Calculated properties

ordered Hf₀.₅Ti₀.₅VO₄ [Pm, #6] by r2SCAN meta-GGA (remark: doubtful: it includes the strain energy of another functional's geometry) -> enthalpy of mixing ΔH_mix from the Pmc21 end members TiVO₄ and HfVO₄ -0.864 meV per atom